Computed values

| Compound | Symmetry | Method | Result |
|---|---|---|---|
| RuTl₂Br₂Cl₄ | C2/m | r2SCAN+rVV10 | convex hull distance ΔE_hull 0.0 meV/atom; atomisation energy per atom 3.12 eV/atom; crystallographic density Dx 5.64 g/cc; heat of formation with spin-orbit effects included -0.898 eV/atom |
| RhNb₂Ta₂ | I4/mmm | DFT-r2SCAN | mean Bader charge on tantalum atoms 0.54 e; mean Bader charge on niobium atoms 0.13 e; mean Bader charge on rhodium atoms -1.35 e |
| C₁₂H₂₄MnN₁₀O₈ | P1̄ | r2SCAN+rVV10 shifted to the HSE06 gap | long-wavelength refractive index 1.65; high-frequency dielectric constant 2.74; 589 nm refractive index 1.68; zero-frequency electronic birefringence Δn(0) 0.329; birefringence value (Δn) at λ = 589 nm 0.361; Vd 33 |
| CaCrO4 | I41/a | DFT-r2SCAN | bulk-to-shear modulus ratio 2.20; longitudinal speed of sound 6.36 km s⁻¹; transverse wave speed cT 3.38 km s⁻¹; Debye velocity 3.78 km s⁻¹; Debye temp. 488 K; κph,min 1.4 W m-1 K-1 |